1. RhPdSn2 (Pmc21): DFT-r2SCAN density of electronic states at ε_F 0.31 per eV per atom
2. Y2Co2Sn (Cmmm): DFT-r2SCAN density of electronic states at ε_F 0.33 per eV per atom
3. hexagonal Y₇Ni₃ (#186): DFT-r2SCAN density of electronic states at ε_F 1.20 per eV per atom
4. rhombohedral La₄Ag₂GaAl (#166): DFT-r2SCAN density of electronic states at ε_F 0.89 per eV per atom
5. rhombohedral NiIr₄ (#166): DFT-r2SCAN density of electronic states at ε_F 1.03 per eV per atom
6. NiPt3Cu4 (Immm): DFT-r2SCAN density of electronic states at ε_F 0.57 per eV per atom
7. orthorhombic BaMg₂Ga₃ (#63): DFT-r2SCAN density of electronic states at ε_F 0.38 per eV per atom
8. monoclinic Ce₂UNpN₆ (#14): DFT-r2SCAN density of electronic states at ε_F 0.26 per eV per atom
9. cubic MgWFe₄ (#216): DFT-r2SCAN density of electronic states at ε_F 0.51 per eV per atom
10. hexagonal HfZr₅ (#189): DFT-r2SCAN density of electronic states at ε_F 0.75 per eV per atom
11. tetragonal TaFe₂Pd₉ (#123): DFT-r2SCAN density of electronic states at ε_F 0.26 per eV per atom
12. orthorhombic Mg₂Sn₃ (#74): DFT-r2SCAN density of electronic states at ε_F 0.39 per eV per atom
13. orthorhombic Y₂NiAlSi (#44): DFT-r2SCAN density of electronic states at ε_F 0.57 per eV per atom
14. hexagonal Y₃PdAl₃Ge₂ (#189): DFT-r2SCAN density of electronic states at ε_F 0.37 per eV per atom
15. CuAu6Zn5 (Cmmm): DFT-r2SCAN density of electronic states at ε_F 0.23 per eV per atom
16. BaAg2Bi2 (P21/m): r2SCAN+rVV10 density of electronic states at ε_F 0.38 per eV per atom